DFT results

r2SCAN+rVV10 run on K₃TeCl (Pnma, no. 62) (remark: with most of the surface rearranged) finished: weighted surface energy γ̄ (Wulff shape) = 0.25 J/m², area fraction of the dominant facet family in the Wulff shape = 64 %, Wulff shape flatness = 1.02, Wulff shape elongation = 1.03, particle sphericity from the Wulff construction = 0.92, formation energy of a 5 nm nanoparticle = -1.522 eV per atom
r2SCAN+rVV10 run on Bi₂AuLa (P4/nmm, no. 129), V_Bi⁰, Bi-rich chemical potentials finished: ΔEf = 0.79 eV
r2SCAN+rVV10 run on Be₂HgTe₃ (Cc, no. 9) finished: crystallographic density Dx = 6.44 g/cm^3, energy relative to the most stable decomposition products = 25 meV/atom, cohesive energy (E_coh) = 3.01 eV per atom
r2SCAN+rVV10 run on PbZr2O2 (I4/mmm) finished: crystallographic density Dx = 8.67 g/cm^3, energy relative to the most stable decomposition products = 99 meV/atom, cohesive energy (E_coh) = 6.48 eV per atom, density of states at the Fermi energy = 0.47 per eV per atom
derived from HSE06, and from the study of doping limits (r2SCAN, against HSE06's band edges) run on ordered Cd₀.₇₅Zn₀.₂₅O (Pmn2₁, no. 31) finished: Fermi energy range ΔEF between the two doping limits = 3.24 eV
r2SCAN+rVV10 run on Ca2LaIr (Cmcm) finished: crystallographic density Dx = 5.50 g/cm^3, energy relative to the most stable decomposition products = 7 meV/atom, cohesive energy (E_coh) = 4.46 eV per atom, density of states at the Fermi energy = 0.46 per eV per atom
DFT (r2SCAN) run on zinc telluride (ZnTe), (100) facet finished: surface energy per unit area = 0.45 J/m²; vs measured: ZnTe (F-43m): surface energy = 0.56 J/m² ((110) face, fracture energy, fracture experiments)
DFT (r2SCAN) run on Cu2GeTe3 (Imm2), neutral Cu vacancy finished: change in net spin moment caused by a single vacancy = 0.00 μ_B
DFT (r2SCAN) run on FeNiLaCaO₆ (Pc, no. 7) finished: bulk modulus K = 176 GPa
DFT (r2SCAN) run on IrSc₃O₆ (R3̄, no. 148) finished: crystallographic density Dx = 6.00 g/cm^3, energy relative to the most stable decomposition products = 73 meV/atom, cohesive energy (E_coh) = 6.64 eV per atom
DFT (r2SCAN) run on CoScGe (P6̄2m, no. 189) finished: E_f = -0.67 eV per atom
the study of a defect (r2SCAN+rVV10, against HSE06's band edges) run on MgHg2Cd2Te5 (I-4m2), interstitial O finished: defect formation energy for a midgap Fermi level, minimized over the allowed atomic chemical potentials = 2.64 eV, interstitial formation energy at mid-gap (elemental reference) = -1.45 eV
r2SCAN+U run on Magnéli phase V₅O₉(102̄) surface finished: VBM depth below vacuum = 5.26 eV
hybrid DFT (HSE06) run on Cu3AsSe3S (Cm) finished: magnetic moment = 0.00 μB per atom
DFT (r2SCAN) run on Ti4Pb (I4/m), (231) surface finished: electron work function = 4.01 eV
DFT (r2SCAN) run on Mn₂RaAs₂ (I4/mmm, no. 139) finished: largest local moment = 3.97 μ_B, μ0M = 0.00 T, energy gain of the FM state over the most stable alternative spin configuration = -432 meV per magnetic atom
r2SCAN+U+rVV10 run on spinel cobalt manganite (remark: the magnetic order is undecided) finished: magnetic moment = 0.00 μB per atom; vs measured: CoMn2O4 (spinel): saturation moment per atom = 0.014 μB (4 K)
DFT (r2SCAN) run on In₃Ir₂Sc₃ (P6̄2m, no. 189) finished: shear modulus = 47 GPa, Young's modulus = 124 GPa
RPBE run on Sc₄Te₂Se(101̄7) surface (R3̄m, no. 166) (remark: on (10−17), next to Sc) finished: DFT-RPBE H₂ dissociation barrier starting from the gas-phase molecule = 0.06 eV, ETS for H₂ dissociation in RPBE = 0.06 eV, dissociative chemisorption energy of H₂ with fragments on neighbouring sites at the RPBE level = -1.85 eV
DFT (r2SCAN) run on Sn₈PtPd₄₀Y₇ (I4/mmm, no. 139), nonmagnetic calculation finished: crystallographic density Dx = 10.02 g/cm^3, cohesive energy (E_coh) = 4.66 eV per atom, density of states at the Fermi energy = 0.224 per eV per atom
DFT (r2SCAN) run on ordered MnFe₂Ge₀.₇₅Si₀.₂₅ (C2/m, no. 12) finished: E_f = -0.01 eV per atom
hybrid DFT (HSE06) run on Ag₁₂Cs₂Te₇ (P3̄, no. 147) finished: calculated band gap Eg = 0.99 eV
DFT (r2SCAN) run on Al₂Ca (Imma, no. 74) finished: calculated band gap Eg = 0.00 eV
HSE06 with spin-orbit coupling where it matters, at 300 K run on CuDySrSe₃ (Pnma, no. 62) (remark: without spin-orbit coupling) finished: HSE06 density-of-states hole mass mdh = 1.33 m₀